{"formula": "PbZrO3", "sg": "Amm2", "case": "+1% uniaxial strain along [010]", "xc": "PET-OMat-S (machine-learned potential)", "strain energy Es [meV per atom]": 0.808, "stress along the uniaxial loading direction (positive for tension) [GPa]": 1.700}
{"formula": "tetragonal SrCaFe2O6", "sg": "P4/mmm", "case": "(100)-plane biaxial strain: -1.5%", "xc": "SevenNet-l3i5 (machine-learned potential)", "strain energy Es [meV per atom]": 3.512, "average in-plane stress (σxx + σyy)/2 (tensile > 0) [GPa]": -3.289}
{"formula": "rhombohedral MgAl2O4", "sg": "R3m", "case": "(0001)-plane biaxial strain: -1.5%", "xc": "PET-MAD-S 1.6 (machine-learned potential)", "strain energy Es [meV per atom]": 6.026, "average in-plane stress (σxx + σyy)/2 (tensile > 0) [GPa]": -7.022}
{"formula": "orthorhombic AgBiI4", "sg": "Imma", "case": "[100]–[001] shear strain: +1.5%", "xc": "PET-OMAD-S+D3(BJ) (machine-learned potential)", "strain energy Es [meV per atom]": 0.224, "τ [GPa]": 0.139}
{"formula": "cubic Pb2HfTiO6", "sg": "Fm-3m", "case": "(001)-plane biaxial strain: -0.75%", "xc": "DFT-PBEsol", "strain energy Es [meV per atom]": 1.846, "average in-plane stress (σxx + σyy)/2 (tensile > 0) [GPa]": -2.863}
{"formula": "trigonal TaSiC2", "sg": "P3m1", "case": "(0001)-plane biaxial strain: +1%", "xc": "AM05", "strain energy Es [meV per atom]": 3.014, "average in-plane stress (σxx + σyy)/2 (tensile > 0) [GPa]": 4.054}
{"formula": "orthorhombic Ru2NiAl3", "sg": "Cmmm", "case": "(001)-plane biaxial strain: +1.5%", "xc": "DFT (LDA)", "strain energy Es [meV per atom]": 6.770, "average in-plane stress (σxx + σyy)/2 (tensile > 0) [GPa]": 5.803}
{"formula": "hexagonal Zn2InAlO5", "sg": "P6_3/mmc", "case": "(0001)-plane biaxial strain: -1%", "xc": "DFT (LDA)", "strain energy Es [meV per atom]": 2.353, "average in-plane stress (σxx + σyy)/2 (tensile > 0) [GPa]": -3.147}
{"formula": "rhombohedral Hf4ZrCN4", "sg": "R3m", "case": "uniaxial [1-100] strain of +2.4%", "xc": "PET-OMat-S (machine-learned potential)", "strain energy Es [meV per atom]": 7.027, "stress along the uniaxial loading direction (positive for tension) [GPa]": 7.845}
{"formula": "perovskite NaZnF3", "case": "(001)-plane biaxial strain: -1.5%", "xc": "DFT-r2SCAN", "strain energy Es [meV per atom]": 2.496, "average in-plane stress (σxx + σyy)/2 (tensile > 0) [GPa]": -2.258}
{"formula": "trigonal In2AlSb3", "sg": "P3m1", "case": "uniaxial [11-20] strain of -2%", "xc": "PET-MAD-S 1.6 (machine-learned potential)", "strain energy Es [meV per atom]": 2.480, "stress along the uniaxial loading direction (positive for tension) [GPa]": -1.196}
{"formula": "BiSbTe3", "case": "two-dimensional structure, biaxial strain ε∥ = +3.2%", "xc": "DFT (LDA)", "strain energy Es [meV per atom]": 15.44, "average in-plane stress σ2D (+ tensile, − compressive) [N/m]": 2.283}
{"formula": "tetragonal LiMg14BiO16", "sg": "P4/mmm", "case": "(001)-plane biaxial strain: -2%", "xc": "DFT-PBEsol", "strain energy Es [meV per atom]": 8.502, "average in-plane stress (σxx + σyy)/2 (tensile > 0) [GPa]": -6.879}
{"formula": "trigonal MnNbAs2", "sg": "P-3m1", "case": "(0001)-plane biaxial strain: -1%", "xc": "MACE-MPA-0 (machine-learned potential)", "strain energy Es [meV per atom]": 0.767, "average in-plane stress (σxx + σyy)/2 (tensile > 0) [GPa]": -0.750}
{"formula": "tetragonal Y2RhZn", "sg": "P4/mmm", "case": "(001)-plane biaxial strain: +1.5%", "xc": "WC", "strain energy Es [meV per atom]": 3.500, "average in-plane stress (σxx + σyy)/2 (tensile > 0) [GPa]": 1.926}
{"formula": "monoclinic K2TaNbO6", "sg": "Pm", "case": "(001)-plane biaxial strain: -1.5%", "xc": "DFT-r2SCAN", "strain energy Es [meV per atom]": 5.446, "average in-plane stress (σxx + σyy)/2 (tensile > 0) [GPa]": -4.856}